Simulation summary

- scheelite-type CsTcO4 (I41/a), (001) surface, 10.4 Å film: DFT-LDA E_vac − E_CBM 4.05 eV
- pseudobrookite O5Sc2Ti(001) slab, slab thickness = 20.0 Å: HSE06 hybrid DFT γ_surf 1.15 J/m2